triclinic La5B2N4O2 in P-1, chlorine incorporated on the oxygen sublattice (ClO), 1 of 4 replaced / vdW-DF-C09 (remark: doubtful: it includes the strain energy of another functional's geometry) / substitution energy E_sub: 3.03 eV
Pb3S2Se in P21/m, (010) surface, 8.4 Å film / r²SCAN / γ_surf: 0.28 J/m2
pentlandite Co8FeS8, neutral sulfur monovacancy (VS) (5-fold site), supercell size: 34 atoms / GGA-PBEsol (remark: doubtful) / total spin moment m_s of the cell: 1.348 μB
trigonal NaKTeBr6 (11-20) in P312, t_film = 14.7 Å / r²SCAN / electron affinity χ: 4.85 eV
monoclinic InAuPd4 (100) in C2/m, t_film = 8.4 Å / r2SCAN+SOC / theoretical band gap E_g: 0.00 eV
tetragonal MnRbCl3 in P4/mbm / GGA-PBEsol (remark: not the ground state) / net magnetization: 1.00 μ_B/atom
tetragonal Ni4TiMg3 (110) in P4/mmm, t_film = 4.2 Å / GGA-PBEsol / work function: 3.64 eV
kesterite SnCu2BeSe4, gallium incorporated on the tin sublattice (GaSn), 1 of 4 replaced / PET-OMat-S (machine-learned potential) / substitution energy E_sub: -0.64 eV
Ti3SiN2 in P63/mmc, neutral O interstitial, 48-atom cell / r2SCAN-L / electronic density of states near the Fermi level (within about 0.4 eV): 0.402 states/eV per atom
monoclinic Zn3NiY (010) in P21/m, t_film = 8.0 Å / HSE06 (remark: doubtful: it includes the strain energy of another functional's geometry) / γ_surf: 1.23 J/m2
tetragonal Ir4LaSrGe4 in P4/mmm, neutral iridium antisite on the germanium site (IrGe) (site 1 of 2), supercell size: 30 atoms / GGA-PBEsol / electronic density of states near the Fermi level (within about 0.4 eV): 0.410 states/eV per atom
ScZr2In3 in Cmmm, (100) surface, 4.4 Å film / HSE06 / electronic density of states near the Fermi level (within about 0.2 eV): 0.652 states/eV per atom
tetragonal CuAgYLa in P4mm, zinc incorporated on the copper sublattice (ZnCu), 1 of 8 replaced / r²SCAN / substitution energy E_sub: -0.36 eV
MgTaRh2 in P4/mmm / GGA-PBEsol / length of lattice vector a: 3.018 angstrom / c lattice constant: 6.740 angstrom / ρ_calc: 11.12 g/cm3 / mean NN distance: 2.701 angstrom / closest atom–atom distance: 2.683 angstrom
In7AlP8 in Fmm2, neutral P-on-In antisite (site 1 of 3), 32-atom cell, from the pure elements / GGA-PBEsol / E_f: 2.16 eV
monoclinic Ni3Pd in C2/m / PET-OMat-S (machine-learned potential) / bulk modulus: 189 GPa